Relaxed structures from a DFT study of these cases:
- C on O's site with added H near the interface of amorphous HfO2 on amorphous InGaZnO4
- C on O's site near the interface of amorphous HfO2 on amorphous InGaZnO4

They can include metastable forms and reference structures, such as a clean host or a free molecule. Learned potentials proposed many of the starting structures, and made any amorphous part.

A periodic cell (CGa20HHf40In20O159Zn20, charge +3), relaxed in r2SCAN:
261
Lattice="11 0 0 0 11 0 0 0 26.3517" pbc="T T T"
O 7.831 1.037 0.078
O 5.995 8.414 0.139
In 1.684 9.338 0.233
O 4.339 5.702 0.433
O 5.149 0.101 0.472
Ga 0.848 4.347 0.731
O 3.386 8.277 0.674
In 9.489 2.172 0.865
O 10.358 5.605 0.863
Zn 5.185 2.03 0.993
O 0.186 7.959 1.153
Zn 6.924 7.507 1.611
O 7.605 9.772 1.567
O 7.146 5.45 1.669
In 4.814 9.569 1.816
In 1.861 1.067 1.881
In 9.669 9.521 1.875
O 0.715 10.302 1.881
O 0.739 2.858 1.998
O 1.8 5.367 2.046
Zn 7.228 0.598 2.075
O 3.626 2.197 2.221
Ga 8.973 5.522 2.187
In 3.592 6.607 2.159
O 8.728 7.439 2.343
O 6.568 2.43 2.356
Ga 0.634 6.803 2.536
O 9.216 3.698 2.592
O 9.198 0.93 2.683
Zn 6.127 4.221 2.8
O 5.284 7.738 2.812
O 3.194 10.492 2.814
Zn 2.929 3.816 2.943
O 1.992 7.83 3.202
O 5.817 10.862 3.417
O 4.518 4.906 3.522
Ga 1.655 9.645 3.564
Zn 4.22 0.985 3.701
O 10.426 5.942 3.668
Zn 8.157 2.477 3.758
In 0.073 3.86 3.775
O 10.248 9.264 3.957
O 1.207 0.62 4.103
In 9.027 7.57 4.538
In 10.174 0.355 4.567
O 7.585 5.91 4.598
O 1.955 3.947 4.658
In 5.701 6.99 4.719
Ga 6.786 10.271 4.829
O 7.153 8.53 5.039
O 6.873 3.137 5.074
O 3.624 6.669 5.12
O 10.129 2.639 5.159
O 8.175 0.484 5.265
O 3.748 1.802 5.429
O 2.141 9.48 5.428
In 3.618 4.628 5.663
Ga 7.243 4.699 5.936
Zn 5.527 2.057 5.964
In 2.016 0.618 6.065
Ga 2.935 7.983 6.121
O 5.932 0.018 6.33
O 5.561 5.357 6.433
O 9.805 7.53 6.528
O 10.95 10.722 6.509
Zn 0.302 8.806 6.736
Ga 10.594 3.073 6.876
O 4.657 8.378 6.852
Ga 7.81 0.88 7.042
O 0.082 4.761 7.44
O 8.38 4.777 7.396
O 1.707 7.488 7.381
Ga 4.791 10.094 7.418
O 0.986 1.933 7.518
Ga 9.73 6.062 7.581
O 6.563 2.17 7.671
Zn 5.447 6.818 7.744
O 9.229 2.105 7.762
O 3.122 10.804 7.783
O 3.197 4.359 7.851
Zn 1.7 5.715 8.119
O 8.483 10.606 8.2
In 10.461 0.438 8.454
O 7.194 7.094 8.567
Zn 2.187 2.835 8.655
In 7.857 3.334 8.933
O 0.577 9.583 8.899
O 5.742 10.423 8.992
In 7.803 8.94 9.098
Zn 5.586 1.363 9.167
Ga 2.349 10.01 9.28
O 4.533 6.283 9.419
O 10.198 6.684 9.353
O 4.05 2.431 9.513
Ga 4.372 4.379 9.491
O 3.665 8.818 9.842
O 6.231 4.353 9.972
O 2.026 5.797 10.071
Ga 10.927 8.305 10.099
O 6.982 1.744 10.449
O 10.104 0.983 10.456
O 1.443 2.938 10.497
In 6.421 6.476 10.512
O 8.995 3.871 10.588
Ga 3.128 7.185 10.582
O 9.301 9.031 10.635
Ga 5.151 9.652 10.566
O 2.266 0.169 10.673
Ga 9.607 5.611 10.759
O 6.595 8.594 10.869
O 1.434 8.154 11.162
In 3.102 1.947 11.342
In 8.352 0.488 11.385
Ga 1.667 4.541 11.386
Zn 0.565 0.349 11.543
O 3.67 4.182 11.455
O 8.202 6.374 11.62
Zn 6.844 3.232 11.76
O 10.949 5.093 11.898
O 4.518 6.945 11.98
C 5.024 10.627 12.281
In 9.925 3.112 12.4
H 5.273 0.67 12.56
In 8.69 8.49 12.66
O 10.956 9.883 12.671
Ga 4.428 5.248 12.752
O 8.13 2.083 12.889
O 6.109 4.481 13.013
Ga 0.984 8.356 13.021
O 0.248 1.666 13.088
O 7.872 10.456 13.082
O 4.625 9.892 13.195
O 3.076 1.17 13.284
O 1.673 4.064 13.309
O 10.397 7.377 13.347
O 1.961 6.755 13.469
Zn 5.479 7.979 13.515
Zn 7.753 5.709 13.582
O 7.255 7.569 13.775
O 9.454 4.529 13.924
Hf 0.24 5.646 14.081
Zn 10.749 10.973 14.166
Hf 1.846 2.401 14.342
Zn 3.031 10.536 14.512
O 4.171 5.512 14.553
Hf 7.717 0.959 14.746
O 1.877 8.95 14.681
O 5.963 2.284 15.093
O 4.647 8.161 15.231
Hf 2.919 7.111 15.265
O 9.369 0.071 15.439
Hf 5.502 4.211 15.384
O 7.213 5.167 15.468
O 1.102 0.339 15.583
O 3.334 2.849 15.731
O 8.783 2.451 15.767
O 0.576 2.868 15.767
O 1.642 5.534 15.814
O 10.188 6.046 15.811
O 6.449 10.873 15.866
Hf 9.002 4.426 16.147
O 3.899 10.654 16.192
Hf 4.803 1.351 16.565
Hf 5.641 9.164 16.749
Hf 10.386 1.427 16.751
Hf 1.079 9.652 16.846
O 7.311 8.094 16.986
O 2.173 7.815 17.062
O 10.606 8.209 17.177
O 5.363 4.355 17.327
Hf 1.904 3.454 17.363
Hf 0.483 6.361 17.41
O 10.758 4.237 17.537
O 10.492 10.648 17.824
O 8.161 4.766 17.906
O 4.868 7.461 17.851
O 5.953 1.547 18.12
O 3.498 2.333 18.226
Hf 6.59 6.218 18.17
Hf 8.874 8.766 18.179
O 1.042 1.906 18.269
O 2.237 10.23 18.287
O 9.315 1.983 18.354
O 2.016 5.18 18.509
O 5.097 9.936 18.608
O 7.917 10.451 18.645
Hf 3.471 8.523 19.054
Hf 5.21 3.287 19.206
O 7.995 7.235 19.245
Hf 9.752 3.827 19.292
O 10.503 6.091 19.266
Hf 2.539 0.851 19.626
Hf 9.565 0.428 19.683
O 5.703 5.391 19.709
O 1.592 7.803 19.691
Hf 6.264 0.253 19.833
O 9.907 8.959 19.972
O 6.802 2.598 20.239
O 4.518 1.303 20.357
Hf 1.31 5.794 20.364
O 0.468 0.217 20.541
O 8.537 4.816 20.491
O 0.392 4.012 20.623
O 2.94 9.989 20.6
O 4.195 7.649 20.69
O 9.631 2.245 20.788
O 4.098 3.856 20.792
Hf 9.185 6.697 20.91
O 8.044 0.214 21.009
Hf 0.703 9.167 21.053
O 2.221 2.011 21.298
O 5.94 9.924 21.494
Hf 4.603 5.75 21.613
O 0.089 7.005 21.726
Hf 7.536 3.593 21.812
Hf 0.34 2.245 21.863
O 7.889 7.831 21.907
O 2.477 5.939 21.969
Hf 4.079 2.356 22.315
O 6.443 5.232 22.282
Hf 4.112 9.247 22.273
Hf 7.843 9.784 22.447
O 2.014 8.699 22.582
O 10.056 9.574 22.557
O 3.976 0.251 22.837
O 8.874 5.549 22.837
O 6.109 2.455 22.901
O 5.026 7.404 23.108
O 4.087 4.309 23.206
O 8.675 2.866 23.327
O 0.573 0.822 23.436
Hf 1.483 6.968 23.447
O 0.373 3.413 23.499
Hf 7.204 6.714 23.574
O 8.48 0.083 24.051
O 7.2 8.744 24.153
O 3.217 2.142 24.289
Hf 9.65 4.415 24.377
Hf 10.372 10.424 24.383
O 3.9 9.286 24.512
O 6.085 0.289 24.56
Hf 7.246 1.994 24.605
O 0.044 6.03 24.573
O 2.902 6.356 24.703
Hf 4.087 0.26 24.867
O 5.845 5.843 24.889
O 0.576 8.63 24.893
Hf 1.165 2.08 24.986
Hf 3.957 4.349 25.173
O 8.469 6.334 25.245
Hf 4.534 7.433 25.305
O 5.527 3.06 25.723
O 8.21 3.59 25.673
Hf 7.239 10.019 25.809
O 10.763 0.81 25.918
O 10.726 3.346 25.922
Hf 10.131 7.272 25.87
O 9.271 9.239 25.931
O 2.226 3.697 26.022
O 2.345 0.404 26.119
Zn 6.815 4.831 26.228

A periodic cell (CGa20HHf40In20O159Zn20, charge +4, net moment 1 μB), relaxed in r2SCAN:
261
Lattice="11 0 0 0 11 0 0 0 26.3517" pbc="T T T"
O 7.773 1.006 0.045
O 5.971 8.365 0.113
In 1.688 9.329 0.219
O 5.14 0.056 0.426
O 4.295 5.7 0.454
Ga 0.881 4.363 0.718
O 3.372 8.231 0.706
In 9.398 2.192 0.842
O 10.385 5.632 0.932
Zn 5.218 1.999 0.97
O 0.17 8.01 1.1
O 7.588 9.745 1.537
Zn 6.99 7.561 1.607
O 7.159 5.455 1.715
In 4.808 9.561 1.804
In 9.678 9.592 1.849
O 0.726 10.333 1.837
In 1.884 1.06 1.896
O 1.909 5.46 1.906
Zn 7.226 0.567 2.066
O 0.905 2.948 2.056
O 3.681 2.14 2.199
O 6.645 2.429 2.287
Ga 8.976 5.525 2.296
O 8.791 7.47 2.333
Ga 0.615 6.776 2.41
In 3.591 6.687 2.45
O 9.224 0.88 2.628
O 9.25 3.67 2.638
Zn 6.151 4.184 2.846
O 5.374 7.772 2.812
O 3.183 10.431 2.831
Zn 2.903 3.766 2.865
O 1.896 7.831 3.203
O 4.493 4.867 3.446
O 5.842 10.857 3.421
Ga 1.573 9.637 3.581
Zn 4.213 0.924 3.703
O 10.478 5.94 3.652
Zn 8.144 2.446 3.771
In 0.112 3.871 3.824
O 10.357 9.33 3.923
O 1.237 0.626 4.098
O 7.743 5.98 4.543
In 9.185 7.625 4.532
In 10.204 0.409 4.579
O 2.018 4.054 4.605
In 5.891 7.161 4.746
Ga 6.855 10.368 4.842
O 3.753 6.829 4.925
O 6.807 3.262 4.986
O 7.34 8.652 5.036
O 8.194 0.658 5.234
O 10.243 2.622 5.216
O 3.778 1.719 5.405
In 3.709 4.776 5.542
O 2.103 9.443 5.457
Ga 7.328 4.777 5.878
Zn 5.5 2.153 5.979
In 2.049 0.625 6.072
Ga 3.05 8.009 6.105
O 5.69 5.573 6.305
O 6.035 0.076 6.376
O 9.954 7.536 6.506
O 10.979 10.723 6.492
Zn 0.461 8.787 6.731
O 4.783 8.462 6.79
Ga 10.682 3.041 6.95
Ga 7.801 0.962 7.065
O 0.142 4.746 7.431
O 8.427 4.821 7.365
O 1.891 7.404 7.389
Ga 4.891 10.157 7.463
O 1.057 1.902 7.627
O 3.375 4.42 7.604
Ga 9.819 6.069 7.559
O 6.544 2.282 7.651
Zn 5.606 6.924 7.712
O 3.18 10.783 7.727
O 9.248 2.125 7.779
Zn 1.82 5.571 8.024
O 8.462 10.623 8.171
In 10.466 0.37 8.412
O 7.318 7.126 8.599
In 7.886 3.421 8.935
O 0.697 9.542 8.869
Zn 2.128 2.258 9.131
O 5.678 10.551 9.113
Zn 5.562 1.52 9.212
In 7.88 8.974 9.165
Ga 4.278 4.502 9.273
O 4.627 6.405 9.308
O 10.335 6.657 9.306
Ga 2.449 10.017 9.253
O 4.028 2.611 9.653
O 3.684 8.832 9.947
O 6.17 4.401 9.993
O 2.487 5.357 10.073
Ga 0.052 8.267 10.063
O 7.111 1.872 10.332
O 2.414 0.41 10.422
O 10.249 0.924 10.379
In 6.463 6.473 10.516
Ga 3.209 7.083 10.509
O 9.114 3.917 10.563
O 9.443 8.993 10.609
Ga 9.723 5.649 10.741
Ga 5.154 9.666 10.675
O 1.471 2.74 10.919
O 6.643 8.619 10.901
O 1.51 7.834 11.103
In 8.471 0.656 11.31
Zn 0.766 0.529 11.528
Ga 1.765 4.42 11.599
O 8.289 6.4 11.594
In 3.384 1.919 11.653
Zn 6.822 3.301 11.75
O 0.085 5.207 11.883
O 4.613 6.874 11.933
O 3.576 3.993 12.125
C 5.353 10.785 12.33
O 5.311 1.024 12.35
In 9.99 3.212 12.44
In 8.721 8.437 12.566
O 0.46 9.915 12.593
O 8.103 2.174 12.84
Ga 4.451 5.321 12.937
Ga 1.133 8.268 13.016
O 8.177 10.482 12.953
O 10.976 1.538 13.129
O 6.207 4.582 13.097
H 5.745 10.314 13.253
O 2.816 0.902 13.424
O 10.472 7.443 13.359
O 1.306 3.913 13.529
Zn 5.556 7.858 13.52
Zn 7.902 5.751 13.63
O 2.116 6.744 13.573
O 7.332 7.577 13.806
O 9.476 4.577 13.958
Zn 10.537 10.741 13.997
Hf 0.356 5.688 14.146
Hf 1.53 2.13 14.462
Zn 3.125 10.303 14.539
Hf 7.643 0.969 14.625
O 4.407 5.726 14.749
O 4.421 8.675 14.738
O 1.754 8.89 14.941
O 5.843 2.296 15.057
Hf 5.756 4.282 15.32
O 9.274 0.013 15.361
O 6.472 10.695 15.546
O 0.881 0.373 15.63
Hf 3.023 7.207 15.571
O 7.399 5.259 15.654
O 8.575 2.39 15.779
O 2.971 2.769 15.776
O 0.201 2.915 15.812
O 10.236 6.023 15.839
O 1.691 5.605 15.913
Hf 9.216 4.294 16.148
O 3.908 10.79 16.246
Hf 4.585 1.574 16.546
Hf 10.193 1.312 16.698
Hf 5.544 9.283 16.662
Hf 0.898 9.631 16.837
O 7.106 8.017 17.097
O 5.382 4.19 17.232
O 4.376 7.62 17.18
O 10.42 8.19 17.193
O 1.947 7.839 17.252
Hf 1.776 3.49 17.388
Hf 0.415 6.4 17.491
O 10.797 4.308 17.645
O 8.286 4.672 17.936
O 10.337 10.611 17.856
Hf 6.825 6.056 18.036
O 5.805 1.464 18.064
Hf 8.756 8.762 18.217
O 2.139 10.254 18.23
O 0.975 1.906 18.301
O 3.416 2.42 18.251
O 9.273 2.002 18.362
O 2.005 5.209 18.584
O 5.059 9.795 18.601
O 7.805 10.472 18.618
Hf 3.305 8.547 18.959
Hf 5.176 3.283 19.16
O 8.024 7.134 19.234
Hf 9.753 3.798 19.352
O 10.471 6.086 19.359
O 5.7 5.391 19.525
Hf 2.44 0.871 19.577
Hf 9.481 0.43 19.689
Hf 6.169 0.207 19.794
O 1.482 7.822 19.762
O 9.789 8.987 19.999
O 6.755 2.564 20.185
O 4.444 1.288 20.326
Hf 1.284 5.788 20.409
O 0.392 0.221 20.548
O 8.511 4.776 20.54
O 2.868 9.982 20.547
O 4.136 7.615 20.553
O 4.09 3.879 20.745
O 0.366 4 20.7
O 9.575 2.224 20.821
O 7.949 0.206 20.997
Hf 9.156 6.658 20.968
Hf 0.615 9.173 21.081
O 2.168 2.009 21.277
Hf 4.568 5.77 21.528
O 5.87 9.884 21.462
Hf 7.453 3.536 21.782
O 0.037 6.997 21.8
Hf 0.297 2.202 21.875
O 7.808 7.801 21.903
O 2.47 5.975 21.998
Hf 4.026 2.328 22.245
O 6.391 5.223 22.25
Hf 4.038 9.237 22.202
Hf 7.784 9.771 22.429
O 1.964 8.707 22.576
O 9.988 9.559 22.562
O 3.907 0.22 22.799
O 6.043 2.417 22.865
O 8.823 5.583 22.893
O 4.041 4.292 23.132
O 4.973 7.366 23.078
O 8.596 2.871 23.318
O 0.554 0.796 23.446
O 0.306 3.376 23.523
Hf 1.434 6.983 23.475
Hf 7.13 6.706 23.56
O 8.431 0.066 24.027
O 7.138 8.718 24.131
O 3.196 2.147 24.242
Hf 9.635 4.376 24.361
Hf 10.32 10.412 24.386
O 6.041 0.253 24.503
O 3.833 9.273 24.502
Hf 7.18 1.971 24.591
O 10.986 6.019 24.594
O 2.858 6.328 24.743
Hf 4.051 0.259 24.826
O 0.541 8.616 24.881
Hf 1.13 2.058 25.008
O 5.721 5.778 24.975
Hf 3.956 4.258 25.061
O 8.369 6.322 25.305
Hf 4.45 7.464 25.298
O 5.496 2.981 25.656
O 8.206 3.548 25.686
Hf 7.186 9.999 25.784
O 10.697 0.819 25.907
Hf 10.076 7.268 25.885
O 9.224 9.23 25.898
O 10.717 3.355 25.971
O 2.228 3.682 25.979
O 2.319 0.413 26.089
Zn 6.977 4.937 26.229

A periodic cell (CGa20HHf40In20O159Zn20, charge +3), relaxed in r2SCAN:
261
Lattice="11 0 0 0 11 0 0 0 26.3517" pbc="T T T"
O 7.803 1.032 0.061
O 5.995 8.394 0.109
In 1.68 9.322 0.23
O 4.363 5.696 0.414
O 5.145 0.075 0.451
Ga 0.838 4.336 0.729
O 3.394 8.269 0.651
In 9.452 2.174 0.87
O 10.341 5.595 0.881
Zn 5.189 2.011 0.972
O 0.185 7.958 1.128
O 7.599 9.761 1.538
Zn 6.96 7.524 1.584
O 7.157 5.45 1.676
In 4.815 9.555 1.808
In 1.865 1.048 1.897
In 9.673 9.541 1.863
O 0.72 10.297 1.866
O 0.765 2.857 2.01
O 1.82 5.37 1.998
Zn 7.218 0.573 2.073
O 3.641 2.166 2.204
Ga 8.971 5.517 2.243
In 3.612 6.601 2.152
O 6.577 2.412 2.334
O 8.759 7.455 2.324
Ga 0.644 6.786 2.493
O 9.222 3.678 2.632
O 9.201 0.9 2.667
Zn 6.136 4.203 2.79
O 5.323 7.733 2.772
O 3.197 10.454 2.822
Zn 2.93 3.791 2.903
O 1.997 7.818 3.161
O 5.841 10.837 3.437
O 4.517 4.906 3.484
Ga 1.641 9.612 3.58
Zn 4.235 0.947 3.689
O 10.456 5.939 3.656
Zn 8.138 2.442 3.761
In 0.097 3.855 3.795
O 10.302 9.283 3.939
O 1.233 0.589 4.105
O 7.691 5.923 4.523
In 9.104 7.592 4.528
In 10.194 0.372 4.574
O 1.998 3.981 4.619
In 5.796 7.037 4.675
Ga 6.827 10.304 4.864
O 6.853 3.183 5.037
O 7.232 8.564 5.039
O 3.71 6.784 5.068
O 10.233 2.606 5.199
O 8.197 0.555 5.268
O 3.776 1.718 5.404
O 2.1 9.418 5.469
In 3.664 4.743 5.581
Ga 7.315 4.735 5.881
Zn 5.503 2.121 5.983
In 2.043 0.618 6.07
Ga 3.035 8.004 6.196
O 5.674 5.495 6.339
O 6.02 0.054 6.392
O 9.915 7.528 6.496
O 10.975 10.713 6.498
Zn 0.422 8.78 6.706
Ga 10.671 3.038 6.928
O 4.742 8.467 6.892
Ga 7.792 0.942 7.067
O 0.127 4.743 7.422
O 8.419 4.814 7.365
O 1.83 7.426 7.458
Ga 4.877 10.168 7.504
O 1.047 1.906 7.619
O 3.311 4.394 7.643
Ga 9.803 6.065 7.554
O 6.536 2.261 7.667
Zn 5.627 6.91 7.682
O 3.166 10.808 7.742
O 9.241 2.12 7.766
Zn 1.784 5.584 8.06
O 8.452 10.633 8.216
In 10.466 0.38 8.412
O 7.327 7.112 8.598
In 7.883 3.416 8.927
O 0.688 9.572 8.892
Zn 2.126 2.317 9.106
O 5.662 10.575 9.147
Zn 5.55 1.535 9.232
In 7.883 8.96 9.168
Ga 4.271 4.515 9.276
O 4.622 6.413 9.294
O 10.336 6.656 9.298
Ga 2.441 10.038 9.268
O 4.019 2.629 9.667
O 6.163 4.405 9.99
O 3.677 8.853 9.969
O 2.485 5.375 10.091
Ga 0.055 8.268 10.053
O 7.112 1.887 10.332
O 2.406 0.425 10.438
O 10.245 0.945 10.376
In 6.455 6.473 10.51
Ga 3.212 7.098 10.504
O 9.112 3.925 10.555
O 9.445 8.985 10.61
Ga 9.714 5.657 10.734
Ga 5.154 9.671 10.7
O 1.458 2.773 10.902
O 6.639 8.614 10.898
O 1.506 7.838 11.1
In 8.467 0.659 11.294
Zn 0.756 0.532 11.522
Ga 1.757 4.442 11.61
O 8.283 6.405 11.591
In 3.358 1.937 11.652
Zn 6.823 3.306 11.746
O 0.073 5.226 11.885
O 4.619 6.885 11.928
O 3.562 4.005 12.15
O 5.298 1.052 12.306
C 5.341 10.814 12.34
In 9.994 3.219 12.431
In 8.723 8.441 12.564
O 0.458 9.918 12.587
O 8.111 2.178 12.827
Ga 4.446 5.342 12.939
O 8.149 10.48 12.924
Ga 1.141 8.276 13.01
O 10.97 1.538 13.119
O 6.209 4.591 13.086
H 5.705 10.377 13.291
O 2.806 0.922 13.428
O 10.475 7.46 13.368
O 1.278 3.919 13.53
Zn 5.573 7.881 13.523
Zn 7.9 5.752 13.633
O 2.12 6.749 13.559
O 7.342 7.573 13.812
O 9.461 4.582 13.956
Zn 10.557 10.74 14.001
Hf 0.349 5.705 14.147
Hf 1.51 2.134 14.469
Zn 3.149 10.331 14.549
Hf 7.637 0.96 14.599
O 4.415 8.694 14.711
O 4.416 5.726 14.753
O 1.766 8.908 14.938
O 5.838 2.26 15
O 9.277 0.011 15.341
Hf 5.762 4.254 15.287
O 6.518 10.639 15.491
O 0.878 0.382 15.632
Hf 3.035 7.223 15.563
O 7.375 5.26 15.704
O 8.545 2.383 15.778
O 2.923 2.764 15.792
O 0.157 2.913 15.805
O 10.223 6.024 15.838
O 1.684 5.636 15.891
Hf 9.234 4.275 16.143
O 3.957 10.837 16.236
Hf 4.595 1.648 16.566
Hf 10.169 1.302 16.691
Hf 5.55 9.316 16.667
Hf 0.921 9.642 16.84
O 5.258 3.959 17.13
O 4.391 7.648 17.148
O 7.136 8.062 17.086
O 1.965 7.846 17.25
O 10.441 8.2 17.176
Hf 1.775 3.479 17.414
Hf 0.425 6.408 17.479
O 10.816 4.317 17.636
O 10.341 10.61 17.845
O 8.322 4.654 17.927
Hf 6.917 6.088 17.998
O 5.807 1.436 18.075
Hf 8.783 8.806 18.199
O 2.159 10.272 18.224
O 0.956 1.917 18.326
O 3.397 2.406 18.291
O 9.273 2.001 18.36
O 2.019 5.22 18.573
O 5.075 9.794 18.614
O 7.82 10.5 18.62
Hf 3.327 8.55 18.961
Hf 5.188 3.276 19.168
O 8.076 7.152 19.207
Hf 9.783 3.786 19.346
O 10.492 6.097 19.348
O 5.73 5.342 19.361
Hf 2.459 0.875 19.604
Hf 9.503 0.432 19.704
Hf 6.183 0.219 19.813
O 1.489 7.842 19.755
O 9.81 9.052 19.98
O 6.774 2.559 20.191
O 4.463 1.3 20.348
Hf 1.302 5.81 20.399
O 8.527 4.767 20.506
O 4.135 7.568 20.519
O 2.899 9.983 20.544
O 0.425 0.232 20.553
O 0.387 4.019 20.692
O 9.602 2.229 20.823
O 4.132 3.9 20.77
O 7.97 0.217 21.007
Hf 9.177 6.639 20.961
Hf 0.628 9.185 21.083
O 2.192 2.031 21.294
O 5.89 9.884 21.466
Hf 4.549 5.782 21.587
Hf 7.476 3.548 21.781
O 0.045 7.019 21.785
Hf 0.32 2.227 21.888
O 7.853 7.821 21.867
O 2.458 5.97 22.01
O 6.418 5.251 22.163
Hf 4.058 9.255 22.221
Hf 4.042 2.362 22.291
Hf 7.809 9.771 22.43
O 1.977 8.722 22.575
O 10.011 9.568 22.563
O 3.937 0.235 22.808
O 6.062 2.45 22.881
O 8.842 5.561 22.851
O 4.967 7.394 23.036
O 4.054 4.315 23.19
O 8.61 2.879 23.332
O 0.556 0.801 23.445
O 0.326 3.389 23.524
Hf 7.169 6.705 23.534
Hf 1.446 6.999 23.481
O 8.445 0.058 24.045
O 7.151 8.723 24.12
O 3.186 2.126 24.259
Hf 9.62 4.397 24.389
Hf 10.334 10.414 24.396
O 6.055 0.288 24.535
O 3.88 9.274 24.48
Hf 7.189 2.01 24.617
O 0.009 6.018 24.585
O 2.876 6.362 24.72
Hf 4.06 0.249 24.84
O 5.812 5.825 24.828
O 0.552 8.617 24.89
Hf 1.144 2.06 25.002
Hf 3.941 4.349 25.159
O 8.419 6.323 25.25
Hf 4.519 7.436 25.284
O 5.501 3.036 25.691
O 8.183 3.589 25.692
Hf 7.212 10.015 25.784
O 10.73 0.797 25.921
O 10.701 3.334 25.939
Hf 10.093 7.254 25.883
O 9.242 9.223 25.911
O 2.211 3.686 26.004
O 2.331 0.395 26.107
Zn 6.83 4.906 26.212
